| formula | case | theory | remark | result |
|---|---|---|---|---|
| a regular Si-Si bond with added 2 H near the interface of SiO2 on Si(001) (model 2) | 1.9 Å into the Si from interface 1 | DFT-HSE06 | one site in one model; a metastable level; this method missed its lab check | (+2/+1) charge transition level above the Si VBM 0.24 eV |
| Si DB with two Si and one O nearest neighbours near the interface of Si(001)/SiO2/HfO2:Al | 0.5 Å into the Si from interface 4, the lower (001) face of Si against SiO2 | DFT-r2SCAN | one site in one model; the same calculation in HSE06 failed its lab check | (+1/0) charge transition level above the Si VBM 0.00 eV |